1. Ba2FePtO6 [R-3m, #166]: r²SCAN+U N(EF) including spin-orbit coupling 0.49 per eV per atom